At the DD-PBE0 on r2SCAN geometries level, an extra Ni atom in H-free amorphous silicon oxycarbide with 9% C (charge state +1, averaged over cells) (remark: not checked against measurements; the glass is a bond-switching model) shows an Em (10 Å, from lowest-energy site) of 1.23 eV. According to r2SCAN+rVV10 on r2SCAN geometries, an extra Ni atom in amorphous Zn2SiO4 (charge +2, mean over cells) (remark: not checked against measurements; a learned potential made the glass) has an Em (10 Å, from lowest-energy site) of 2.41 eV. According to DD-PBE0 on r2SCAN geometries, interstitial Mg in amorphous Na2Si2O5 (charge state +2, averaged over cells) (remark: not checked against measurements; a learned potential made the glass; a lower path may be missing) has an Em (10 Å, from lowest-energy site) of 2.95 eV. According to HSE06 on r2SCAN geometries, interstitial Ca in amorphous Ga2O3 (charge state +2, averaged over cells) (remark: not checked against measurements; a learned potential made the glass; a lower path may be missing) has an Em (10 Å, from lowest-energy site) of 3.37 eV. According to DD-PBE0 on r2SCAN geometries, interstitial Ir in amorphous ZnSnO3 (charge state +3, averaged over cells) (remark: not checked against measurements; a learned potential made the glass; a saddle is unconfirmed) has an Em (10 Å, from lowest-energy site) of 4.18 eV. According to DD-PBE0 on r2SCAN geometries, an extra Ir atom in amorphous GeO2 (charge 0, mean over cells) (remark: not checked against measurements; a learned potential made the glass) has an Em (10 Å, from lowest-energy site) of 2.13 eV. At the DD-PBE0 on r2SCAN geometries level, interstitial Mo in amorphous Y2O3 (charge state 0, averaged over cells) (remark: not checked against measurements; a learned potential made the glass; charge or spin leaves the guest in some cells; a saddle is unconfirmed; may be too low, as a lower state was found; a lower path may be missing) shows an Em (10 Å, from lowest-energy site) of 4.31 eV.